Calculations on Ge solute at the (10-11)[1-210] symmetrical tilt grain boundary in hcp Ru (0.66 nm² per solute atom) with DFT-PBEsol (remark: the same calculation in r2SCAN missed its lab check) yield an impurity segregation energy from substitutional solution in bulk ruthenium, energetically most favourable site (negative if bound) of -0.71 eV.

Calculations on AlMe2Cl adsorbed on bare C54-TiSi2(001) (molecular adsorbate, areal density 0.64 nm⁻²) with r2SCAN+rVV10 (remark: not checked against measurements; the thin slab distorts; counts from the monomer, though the vapour can be largely dimers; the surface is metastable, as it has a lower form; at best metastable, as a reacted form is lower in r2SCAN+rVV10) yield an adsorption energy E_ads (negative = exothermic) of -2.20 eV.

With r2SCAN+rVV10//rev-vdW-DF2, we obtain for the elementary step CH3C(CH2)NC* + O* → CH3C(CH)NC* + OH* on Ni(111) (remark: the same calculation in rev-vdW-DF2 missed its lab check) a reaction barrier referenced to the separately adsorbed reactants of 1.14 eV.

Calculations on K diffusing interstitially in hexagonal lanthanum(III) oxide (space group P-3m1) (path: the lowest for long-range travel within one plane, charge +1) with DFT-PBEsol (remark: not checked against measurements) yield a lowest principal value of the elastic dipole difference, saddle point minus orientation-averaged ground state (positive = expansive) of -1.9 eV, an intermediate principal component of the activation elastic dipole, saddle point minus orientation-averaged ground state (positive if it expands the crystal) of 4.4 eV and a largest principal value of the saddle-point elastic dipole tensor relative to the orientationally averaged ground-state dipole tensor (positive for lattice expansion) of 26.2 eV.

Calculations on O at an interstitial site in amorphous In-Ga-Zn oxide (In:Ga:Zn = 2:1:3 at. ratio) (at a site where it rests at charge 0 as a peroxide ion, with O bonded to Zn at 1.90 Å, Zn at 2.05 Å, and O bonded to Zn at 2.08 Å, Zn at 2.12 Å, In at 2.14 Å) with DFT-r2SCAN (remark: a learned potential made the glass; not checked against measurements, and a related check on crystals missed; one site in one model) yield a (0/2-) CTL above the VBM of 0.27 eV.

Calculations on an O atom (bonded to 1 In and 2 Ga; 2.42 Å from the defect) at an O vacancy (charge 0; the missing O was bonded to 3 In and 1 Ga; nearest metals In at 1.5 Å, In at 2.1 Å, Ga at 2.5 Å, In at 2.8 Å and Ga at 3.5 Å) in a-InGaZnO4 with DFT-r2SCAN (remark: not checked against measurements; a learned potential made the glass; with the core hole its sign may differ) yield an O 1s XPS binding energy shift (initial-state approximation) referenced to the mean of all O sites in the defect-free film of -0.09 eV and an initial-state O 1s core-level binding energy shift relative to the same atom in the defect-free structure of 0.14 eV.

With r2SCAN-D4//ωB97X-D3(BJ), we obtain for gaseous SiHF2Br (name: bromodifluorosilane) (remark: not checked against measurements) an adiabatic EA of 0.29 eV and a vertical electron detachment energy of the anion of 2.54 eV.

With r2SCAN+rVV10, we obtain for the etch step (*NH)2(*O)Si(OH) + HCl(g) → (*NH)2(*O)SiCl + H2O(g) (HCl replacing OH) on amorphous Si2N2O with surface concentrations [NH2] = 1.7 nm⁻², [OH] = 3.4 nm⁻² and [NH] = 3.4 nm⁻² (attack on the 1.62 Å bond of the Si with pre-reaction bonds to O (1.62, 1.66 Å) and N (1.70, 1.73 Å), in a cell of 1.18 nm²) (remark: one patch of a glass that a learned potential made; one site of one small amorphous model; the surface is metastable, as it has a lower form) an E_HOMO (slab, before reaction, vs. vacuum) of -5.58 eV, a slab LUMO energy vs. vacuum before the reaction step of -1.14 eV, a Δμ⊥ per cell (initial surface → TS, outward positive) of 0.04 e Å and a Hirshfeld charge at the saddle point on the Si atom taking part in the reaction of 0.52 e.

Calculations on SiBr3I_ads → SiBr3_ads + I_ads on silicon-terminated Mo3Si(110) with harmonic transition-state theory on rev-vdW-DF2 (remark: this method missed its lab check on barriers; DFT didn't follow the whole path) yield a log10(kf/s⁻¹) at 200 °C of 12.3, a log10(kf/s⁻¹) at 300 °C of 12.3, a log10(kf/s⁻¹) at 400 °C of 12.3, a log₁₀(k_−1/s⁻¹), reverse step, per site with θ = 1 for each reacting adsorbate, T = 300 °C of -2.2 and a log10 of the fraction of gas-phase collisions with the surface that lead to reaction at 300 °C of 0.0.

Calculations on gaseous GeMe3(NCO) (name: (isocyanato)trimethylgermane) with binary-encounter-Bethe (BEB) theory on Hartree-Fock orbitals with an ωB97M-V threshold (remark: not checked against measurements) yield a maximum total EI cross section of 15.5 Å² and an electron impact energy at maximum σ_ion of 78 eV.

With ωB97X-D3(BJ), we obtain for the transition state for the gas-phase ligand-exchange reaction WF6 + Al(CH3)2Cl → WClF5 + Al(CH3)2F (step 1 of 2 on the singlet surface) an Al–F distance (bond formed in the reaction) of 2.00 Å and a Mayer bond order of the Al–F bond formed in the reaction of 0.31.

Calculations on the reaction H2 → H* + H* on Co(0001), with a full layer of H in fcc hollows (0.84 nm² cell) with r2SCAN+rVV10 (remark: not checked against measurements) yield an energy of the adsorbed products relative to the separated reactants of 1.11 eV.